At the HSE06 on r²SCAN geometries level, an In atom (bonded to 5 O and 1 H; to 6 O without the defect; 1.99 Å from the defect) at an O vacancy holding one H (charge -1; as H on metal; the missing O was bonded to 2 In and 2 Zn; nearest metals Zn at 2.1 Å, In at 2.2 Å, In at 2.3 Å, Zn at 2.3 Å and Ga at 3.4 Å) in low-density amorphous structure of InGaZnO4 at 5.24 grams per cubic centimetre (remark: such values missed their lab check, which had only other elements; a learned potential made the glass; it may ionize in a larger cell; metals trap two of the electrons, and in HSE06 such forms are almost never as stable as charge +1) shows a ¹¹⁵In nuclear quadrupole coupling constant (C_Q) of -178 MHz. At the transition-state theory on optB88-vdW//r²SCAN+rVV10 level, methoxo(methyl)bis(methylcyclopentadienyl)hafnium adsorbed on methylated amorphous SiO2 (a model of SiOCH), with 2.8 Si-CH3 and 1.4 OH per nm² (1.45 nm² cell, gas at 10 Pa) (remark: not checked against measurements; one patch of a glass that a learned potential made; the slab may have a lower form) shows a log10 of the equilibrium fractional coverage by the intact molecule at 250 °C, ignoring reactions of -4.6. At the optB88-vdW//rev-vdW-DF2 level, the decomposition SiClF2* → SiClF* + F* over Si-terminated IrSi(011), indexed with b < a < c (remark: not checked against measurements) shows a reaction energy with each species adsorbed separately of -0.43 eV. At the r2SCAN level, Os substituting for Ir at the (111) coherent twin boundary in Ir (Fm-3m, No. 225) shows a QTAIM charge of Os in the site adjacent to the fault plane of 0.32 e, a distance between osmium and its closest atom, for Os on the site nearest the fault plane of 2.704 Å, a Q_Bader(Os), far from the fault of 0.34 e, a distance between Os and its closest neighboring atom, far from the fault of 2.704 Å and a defect relaxation volume away from the fault, in the bulk-like region of -0.2 Å³.